First-principles data

[r2SCAN] antiperovskite Ti3TlN: per-atom electron population of the occupied N(2p) states = 4.2, barycentre of the filled part of the N 2p band referenced to the Fermi energy = -5.48 eV
[r2SCAN] YNi4Al (Cmmm): per-atom electron population of the occupied Y(4d) states = 2.2, barycentre of the filled part of the Y 4d band referenced to the Fermi energy = -2.72 eV, per-atom electron population of the occupied Ni(3d) states = 8.9, barycentre of the filled part of the Ni 3d band referenced to the Fermi energy = -1.89 eV, per-atom electron population of the occupied Al(3p) states = 2.5, barycentre of the filled part of the Al 3p band referenced to the Fermi energy = -3.55 eV
[r2SCAN+rVV10] AuScTe2 (P-421m): per-atom electron population of the occupied Au(5d) states = 9.7, barycentre of the filled part of the Au 5d band referenced to the valence band edge Ev = -4.53 eV, per-atom electron population of the occupied Sc(3d) states = 1.8, barycentre of the filled part of the Sc 3d band referenced to the valence band edge Ev = -2.70 eV, per-atom electron population of the occupied Te(5s) states = 1.8, barycentre of the filled part of the Te 5s band referenced to the valence band edge Ev = -11.83 eV
[r2SCAN+rVV10] C13H11Cl2NO4 (P-1): per-atom electron population of the occupied C(2p) states = 2.6, barycentre of the filled part of the C 2p band referenced to the valence band edge Ev = -5.66 eV, per-atom electron population of the occupied H(1s) states = 0.6, barycentre of the filled part of the H 1s band referenced to the valence band edge Ev = -6.14 eV, per-atom electron population of the occupied O(2p) states = 4.6, barycentre of the filled part of the O 2p band referenced to the valence band edge Ev = -4.24 eV
[r2SCAN+rVV10] C8H6Cl2HgN4 (P2/c): per-atom electron population of the occupied H(1s) states = 0.7, barycentre of the filled part of the H 1s band referenced to the valence band edge Ev = -6.15 eV, per-atom electron population of the occupied Cl(3p) states = 5.6, barycentre of the filled part of the Cl 3p band referenced to the valence band edge Ev = -1.46 eV
[r2SCAN] Sc3Te (Pnma): per-atom electron population of the occupied Sc(3d) states = 2.0, barycentre of the filled part of the Sc 3d band referenced to the Fermi energy = -1.15 eV, per-atom electron population of the occupied Te(5s) states = 1.7, barycentre of the filled part of the Te 5s band referenced to the Fermi energy = -12.90 eV, per-atom electron population of the occupied Te(5p) states = 4.5, barycentre of the filled part of the Te 5p band referenced to the Fermi energy = -4.74 eV
[r2SCAN+rVV10] Hg3Te2Br2 (I213): per-atom electron population of the occupied Br(4p) states = 5.7, barycentre of the filled part of the Br 4p band referenced to the valence band edge Ev = -1.31 eV
[r2SCAN] Am2PN4 (Pnma): per-atom electron population of the occupied N(2p) states = 4.0, barycentre of the filled part of the N 2p band referenced to the Fermi energy = -3.39 eV
[r2SCAN] CuMnTiS4 (Imma): per-atom electron population of the occupied Cu(3d) states = 9.6, barycentre of the filled part of the Cu 3d band referenced to the Fermi energy = -2.49 eV, per-atom electron population of the occupied Mn(3d) states = 5.3, barycentre of the filled part of the Mn 3d band referenced to the Fermi energy = -3.59 eV, per-atom electron population of the occupied Ti(3d) states = 2.6, barycentre of the filled part of the Ti 3d band referenced to the Fermi energy = -3.38 eV
[r2SCAN] GdNi4As2 (P42/mnm): per-atom electron population of the occupied Gd(5d) states = 2.5, per-atom electron population of the occupied Gd(4f) states = 7.1, barycentre of the filled part of the Gd 4f band referenced to the Fermi energy = -5.09 eV, per-atom electron population of the occupied Ni(3d) states = 8.9, barycentre of the filled part of the Ni 3d band referenced to the Fermi energy = -1.92 eV, per-atom electron population of the occupied As(4s) states = 1.5
[r2SCAN+U] AgCr(SeO3)2 (Pna21): per-atom electron population of the occupied O(2p) states = 4.9, barycentre of the filled part of the O 2p band referenced to the valence band edge Ev = -3.62 eV
[r2SCAN] LaNiAs2 (P4/nmm): per-atom electron population of the occupied La(5d) states = 2.2, per-atom electron population of the occupied La(4f) states = 0.2, barycentre of the filled part of the La 4f band referenced to the Fermi energy = -1.88 eV, per-atom electron population of the occupied Ni(3d) states = 8.9, barycentre of the filled part of the Ni 3d band referenced to the Fermi energy = -1.97 eV, per-atom electron population of the occupied As(4s) states = 1.6